With r2SCAN meta-GGA, we obtain for an O atom (bonded to 1 In, 1 Ga and 1 Zn; 2.58 Å from the defect) at interstitial H (charge -1; as a hydroxyl; nearest metals Ga at 2.2 Å, Ga at 2.3 Å, Ga at 2.6 Å, Zn at 2.7 Å and Ga at 2.8 Å) in non-crystalline InGaZnO₄ formed by cooling at 270 kelvin per picosecond (remark: not checked against measurements; a learned potential made the glass; metals trap two of the electrons, and in HSE06 such forms are almost never as stable as charge +1; includes a lasting rearrangement of the glass; without the cell's charged background, about 0.2 eV higher per unit of positive charge; with the core hole its sign may differ) an initial-state O 1s binding-energy shift (relative to its element's mean in the defect-free film) of -0.08 eV and an initial-state O 1s binding-energy shift (relative to the same atom without the defect) of 0.32 eV.